First-principles data

1. Ga2AlSbAs2 in P3m1, (11-20) surface, 8.3 Å film: GGA-PBEsol surface energy γ 0.58 J/m2